| formula | case | method | remark | fixed-geometry 0 → -1 level above the valence-band edge of 4H-SiC [eV] | reorganization energy in the final charge state, q = 0 → -1 [eV] | fixed-geometry -1 → 0 level above the valence-band edge of 4H-SiC [eV] | reorganization energy in the final charge state, q = -1 → 0 [eV] | configuration-coordinate difference ΔQ between the 0 and -1 charge states [amu^½ Å] |
|---|---|---|---|---|---|---|---|---|
| silicon vacancy close to the interface between a SiO2 overlayer and 4H-SiC(11-20) | 5.3 Å inside the 4H-SiC as measured from interface 1, site with 4 bonds to C | HSE06 | one site in one model; a metastable level; the defect moves or rebonds away from this site; this method missed its lab check; includes rebonding | 3.08 | 1.10 | 1.04 | 0.93 | 9.7 |